DFT results

formula	symmetry	case	functional	remark	result
Ag5Al	Cmmm	neutral Ag vacancy (site 3 of 3), 36-atom cell	r2SCAN+rVV10	-	density of states within about 0.4 eV of the Fermi level 0.292 states/eV per atom
K2ScBiTe4	P2/m, monoclinic	substitutional Sn impurity at the Bi site, site fraction 1/4	LDA	doubtful: it includes the strain energy of another functional's geometry	substitution energy 0.31 eV
Ni3Cu5In4	P-3m1, trigonal	-	r2SCAN	-	lattice constant a 4.305 Å; lattice constant c 10.62 Å; density 9.285 g/cm³; mean distance to the nearest neighbour 2.587 Å; shortest distance between two atoms 2.559 Å
AgCu2MnSe4	I-42m, tetragonal	-	PBEsol	-	lattice constant a 5.608 Å; lattice constant c 10.72 Å
HfTiPt2S8	P2/m	-	HSE06+D3	-	calculated band gap 1.37 eV
Ca3Ni8In	R3m, rhombohedral	-	PBEsol	-	lattice constant a 4.944 Å; lattice constant c 24.31 Å
MgSc3Pt2	Pmc21, orthorhombic	substitutional Zr impurity at the Sc site (site 1 of 3), site fraction 1/12	HSE06	-	density of states within about 0.4 eV of the Fermi level 0.602 states/eV per atom
ZrMnPt2	I4/mmm, tetragonal	-	PBEsol+DMFT	-	largest lasting moment of a d shell in the paramagnet 3.630 μB; largest instantaneous moment of a d shell 3.763 μB
Ti3RhCo8	P2/m, monoclinic	-	PET-OMat-S (machine-learned potential)	-	bulk modulus 180 GPa
Pb3SSeTe	P3m1, trigonal	-	HSE12	-	calculated widest gap near the Fermi level 1.095 eV; calculated gap between filled and empty levels 1.095 eV
ε-Ni3N	-	substitutional S impurity at the N site, x_S = 16.7%	PBEsol+DMFT	-	largest lasting moment of a d shell in the paramagnet 0.097 μB; largest instantaneous moment of a d shell 1.073 μB
V3Al(010) surface	Cmmm, orthorhombic	8.5 Å thick film	PBEsol	-	density of states within about 0.2 eV of the Fermi level 0.935 states/eV per atom
LaHfGe3	P63/mmc, hexagonal	neutral La-site vacancy, 30-atom supercell, referenced to the pure elements	r2SCAN	-	formation energy 5.08 eV
Ti3AlB4	Pmmm, orthorhombic	substitutional Cd impurity at the Al site, site fraction 1/4	r2SCAN	-	density of states within about 0.4 eV of the Fermi level 0.349 states/eV per atom
Fe13Si2(100) surface	C2/m, monoclinic	11.3 Å thick film	PBEsol	-	net magnetic moment 1.75 μB per atom
Zr2TiNi	P4mm, tetragonal	-	r2SCAN	-	lattice constant a 3.102 Å; lattice constant c 7.514 Å; density 6.639 g/cm³; mean distance to the nearest neighbour 2.741 Å; shortest distance between two atoms 2.556 Å